Simulation summary

With transition-state theory on ωB97M-V//r2SCAN+rVV10, we obtain for the reaction OH* + Si(OH)(OtBu)3 → C12H27O4Si* + H2O (Si(OH)(OtBu)3 = tris(tert-butoxy)(hydroxy)silane) on methylated amorphous SiO2 (a model of SiOCH), with 2.8 Si-CH3 and 1.4 OH per nm² (1.45 nm² cell, gas at 10 Pa) (remark: r2SCAN+rVV10 missed its lab check on sticking probabilities; one patch of a glass that a learned potential made; the slab may have a lower form; with estimated vibrations) a log10(k/s⁻¹) from the adsorbed state at 250 °C of -2.0.
Calculations on the reaction Mo(C6H6)* + H2 → Mo(H2)* + C6H6 (with the co-reactant's H-H bond parted) on amorphous Si3N4 with 4.3 NH2 and 4.3 NH per nm², carrying the product of Mo(C6H6)2 → Mo(C6H6)* + C6H6 (1.16 nm² cell, gas at 10 Pa) with transition-state theory on rev-vdW-DF2//r2SCAN+rVV10 (remark: not checked against measurements; a higher saddle may lie on the way; a lower path may exist; a structure isn't fully relaxed; includes a rearrangement of the surface; its edge-sharing tetrahedra may be unusually reactive; its electronic state is in doubt; one patch of a glass that a learned potential made; the adsorbed molecule has a nearly broken bond; the precursor's own reaction is doubtful; the products lie above the transition state; the saddle may be that of another motion; the slab has a lower form; with estimated vibrations) yield a log10(k/s⁻¹) from the adsorbed state at 250 °C of -7.2.